Calculated properties

clean (10-10)-oriented AlN surface, neutral In atom on Al's site, A = 1.23 nm² per surface cell / RPBE//r2SCAN+rVV10 (remark: r2SCAN+rVV10 missed its lab check) / surface segregation energy from the 6th atomic layer, negative if favorable -0.88 eV / E(layer 2) − E(layer 6) -0.03 eV / subsurface segregation energy from layer 6 to layer 3, negative if favored -0.17 eV / E_seg, 6th → 4th layer (negative if favorable) -0.03 eV
clean (10-10)-oriented AlN surface, neutral Sc atom on Al's site, A = 1.23 nm² per surface cell / rev-vdW-DF2//r2SCAN+rVV10 (remark: r2SCAN+rVV10 missed its lab check) / surface segregation energy from the 6th atomic layer, negative if favorable -1.10 eV / E(layer 2) − E(layer 6) -0.13 eV / subsurface segregation energy from layer 6 to layer 3, negative if favored -0.19 eV / E_seg, 6th → 4th layer (negative if favorable) 0.00 eV
Si(110) surface covered with adsorbed chlorine, neutral As atom on Si's site, A = 1.25 nm² per surface cell / RPBE//r2SCAN+rVV10 (remark: r2SCAN+rVV10 missed its lab check; includes the strain of a crowded layer) / surface segregation energy from the 6th atomic layer, negative if favorable 0.21 eV / E(layer 2) − E(layer 6) 0.09 eV / subsurface segregation energy from layer 6 to layer 3, negative if favored 0.04 eV / E_seg, 6th → 4th layer (negative if favorable) 0.00 eV / segregation energy from the sixth atomic layer to the top atomic layer, with that site's Cl gone to the gas as ½ Cl2 (negative if favourable) -0.44 eV
Cl-covered Ge(110), neutral B atom on Ge's site, 1.36 nm² cell / r2SCAN+rVV10 (remark: this method missed its lab check; includes the strain of a crowded layer) / surface segregation energy from the 6th atomic layer, negative if favorable -0.50 eV / E(layer 2) − E(layer 6) -0.26 eV / subsurface segregation energy from layer 6 to layer 3, negative if favored -0.09 eV / E_seg, 6th → 4th layer (negative if favorable) -0.05 eV / segregation energy from the sixth atomic layer to the top atomic layer, with that site's Cl gone to the gas as ½ Cl2 (negative if favourable) 1.30 eV
clean GaN(10-10), strained by −3.0% in its plane, neutral Al atom on Ga's site, 1.24 nm² cell / RPBE//r2SCAN+rVV10 (remark: r2SCAN+rVV10 missed its lab check) / surface segregation energy from the 6th atomic layer, negative if favorable 0.44 eV / E(layer 2) − E(layer 6) -0.02 eV / subsurface segregation energy from layer 6 to layer 3, negative if favored 0.02 eV / E_seg, 6th → 4th layer (negative if favorable) 0.01 eV
Si(110) surface covered with adsorbed hydrogen, neutral S atom on Si's site, A = 1.25 nm² per surface cell / rev-vdW-DF2//r2SCAN+rVV10 (remark: r2SCAN+rVV10 missed its lab check; includes a rearrangement of the surface) / surface segregation energy from the 6th atomic layer, negative if favorable -0.36 eV
clean InP(001)-(2×4) in the mixed-dimer model, neutral Mg atom on In's site, A = 2.77 nm² per surface cell / r2SCAN+rVV10 (remark: this method missed its lab check) / surface segregation energy from the 6th atomic layer, negative if favorable 0.30 eV / segregation energy from the sixth atomic layer to the second atomic layer (a fourfold site next to one cation) (negative if favourable) -0.05 eV / segregation energy from the sixth atomic layer to the second atomic layer (a fourfold site next to two cations) (negative if favourable) 0.10 eV / segregation energy from the sixth atomic layer to the second atomic layer (a threefold site next to one cation) (negative if favourable) -0.13 eV / E_seg, 6th → 4th layer (negative if favorable) -0.25 eV
Si(110) surface covered with adsorbed chlorine, neutral P atom on Si's site, A = 1.25 nm² per surface cell / r2SCAN+rVV10 (remark: this method missed its lab check; includes the strain of a crowded layer) / surface segregation energy from the 6th atomic layer, negative if favorable 0.31 eV / E(layer 2) − E(layer 6) -0.10 eV / subsurface segregation energy from layer 6 to layer 3, negative if favored 0.00 eV / E_seg, 6th → 4th layer (negative if favorable) -0.03 eV / segregation energy from the sixth atomic layer to the top atomic layer, with that site's Cl gone to the gas as ½ Cl2 (negative if favourable) 0.25 eV